Calculated properties

Crystal, Space group, Functional, Formation energy [eV/atom]
Y4Au3Zn, No. 123, r2SCAN, -0.81
LaYSiO5, No. 7, SevenNet-0 (machine-learned potential), -3.36